{"compound": "AlBiO4", "space_group": "I41md", "method": "DFT-r2SCAN", "mean atomic volume [Å³/atom]": 11.2}
{"compound": "AlLaGe3", "space_group": "R3m", "method": "DFT-r2SCAN", "mean atomic volume [Å³/atom]": 24.1}
{"compound": "Sr27Se20S6", "space_group": "Fm-3m", "method": "r2SCANh", "mean atomic volume [Å³/atom]": 30.7}
{"compound": "In2Ni2O5", "space_group": "C2/m", "method": "r2SCAN+U", "mean atomic volume [Å³/atom]": 11.6}
{"compound": "MgZnMo2N4", "space_group": "Pm", "method": "DFT-r2SCAN", "mean atomic volume [Å³/atom]": 9.8}
{"compound": "KCu2Cl4F", "space_group": "P-1", "method": "r2SCAN+rVV10", "mean atomic volume [Å³/atom]": 22.2}
{"compound": "Cu2Hg2O5", "space_group": "P-1", "method": "r2SCAN+rVV10", "mean atomic volume [Å³/atom]": 12.3}
{"compound": "Mn3RuSi", "space_group": "R3m", "method": "DFT-r2SCAN", "mean atomic volume [Å³/atom]": 13.3}